First-principles data

| compound | system | theory | remark | effective correlation energy U [eV] |
|---|---|---|---|---|
| nitrogen substituting for oxygen in amorphous InGaZnO4 | at an O site originally bonded to Ga at 2.02 Å, In at 2.11 Å, In at 2.16 Å, In at 2.29 Å | HISS | a learned potential made the glass; not checked against measurements, and a related check on crystals missed; a single hole may be bound too weakly; one site in one model; includes a lasting rearrangement of the glass | -0.21 |